First-principles data

When a Mo$_\text{Ti}$ center in titanium (Ti) (space group P6$_{3}$/mmc, #194) is calculated with DFT (r2SCAN), the magnetic moment on the Mo atom is 0.0 μ_B, the trace of the relaxation volume tensor is -2.3 Å3 and the minimum Mo-Ti distance is 2.71 Å.